According to PBEsol+U+V (U and V by linear response), alpha-Fe2O3 in R-3c (element: Fe) has a band gap calculated with PBEsol+U+V of 3.01 eV. In the lab, Fe2O3 (R-3c) shows a band gap of 2.2 eV (hematite). At the HSE06 level, Sr<sub>2</sub>MnAuTe<sub>2</sub>F<sub>3</sub> in R-3m shows a computed E<sub>g</sub> of 1.6 eV.